Computed values

Sc2PdIn (P4/mmm, tetragonal) | DFT-r2SCAN | nearest neighbours (Sc–In) 2.97 Å | nearest neighbours (Sc–Pd) 2.97 Å